First-principles data

Bi$_{5}$SbS$_{4}$Te$_{5}$ (space group Cm); r²SCAN+D3(BJ); lattice parameter a 20.40 Å; b-axis lattice constant 4.209 Å; lattice constant c 13.78 Å; cell angle beta (conventional cell) 128.5 °